Q: What does rigid-ion Morse (force field) give for SnGe2SiO8 (P-1)?
A: The bulk elastic modulus is 270 GPa.

Task: estimate the r²SCAN+D3(BJ) result for the (001) surface of RbBiO2 (C2/c) (7.6 Å film).
Answer: EA 2.22 eV